First-principles data

I adatom on Si-precovered (7.6 per nm²), Si-terminated IrSi(011) (axes b < a < c), surface cell area 1.57 nm²
functional: optB88-vdW//rev-vdW-DF2
remark: the same calculation in rev-vdW-DF2 missed its lab check on clean surfaces; the surface itself rearranges
adsorption energy ΔE$_{ads}$ (exothermic negative): -2.59 eV
adsorption energy difference from the bare surface (positive if weaker): -0.04 eV

SiH$_3$N(CH$_3$)$_2$ on Si-terminated tetragonal MoSi$_2$(112) with 1.8 C$_6$H$_6$ nm⁻² preadsorbed, surface cell area 1.65 nm²
functional: rev-vdW-DF2
remark: this method missed its lab check on clean surfaces; an adsorbed state may be short-lived
adsorption energy ΔE$_{ads}$ (exothermic negative): -0.78 eV